{"compound": "CuTi2O2(PO4)2", "space_group": "P21/c", "method": "DFT-HSE06", "highest Γ-point phonon frequency without LO–TO splitting (HSE06) [cm^-1]": 1180, "HSE06 integrated intensity of the strongest infrared band [km/mol per formula unit]": 3723, "HSE06 total integrated infrared absorption intensity per unit volume [km/mol per Å³]": 110.11, "relative contribution of the most intense peak to the total infrared intensity at the HSE06 level [%]": 19}